Calculated properties

compound & case & functional & remark & vacancy-mediated migration barrier into an adjacent Zr vacancy [eV] \\
\hline
Rh atom occupying an Zr site in amorphous ZrB$_{2}$ & mean over sites & RPBE on r2SCAN geometries & not checked against measurements; a learned potential made the glass; sites were chosen for an easy hop of the host's atom & 1.22 \\